Computed values

With r2SCAN+rVV10 and r2SCAN, we obtain for In2AlAsSe3 (Cm) a mean longitudinal polar phonon of 22 meV. Calculations on MnPtF6 (R-3) (at 300 K) with r2SCAN+U yield a median free path (heat carriers) of 22 nm, a median speed (heat carriers) of 2.6 km/s and a median lifetime (heat carriers) of 8.3 ps. With r2SCAN+rVV10, we obtain for AuCN (P6mm) a mean on site force constant (Au) of 217 N/m, a mean on site force constant (C) of 765 N/m and a mean on site force constant (N) of 736 N/m. Calculations on NiPdSi2 (P21/m) with r²SCAN yield a highest mode slope of 3.3 cm-1/GPa, a highest mode Gruneisen parameter of 1.42, a least Gruneisen parameter of modes from 50 cm-1 of 1.33 and a bulk modulus of 172 GPa.